With RPBE, we obtain for Al at the Σ13 (510)[001] symmetric tilt grain boundary in bcc Mo (1.32 solute atoms per nm²) (remark: the same calculation in r2SCAN missed its lab check) an energy change on moving the solute from its most stable bulk Mo site to the most stable segregation site (negative if bound) of -0.27 eV.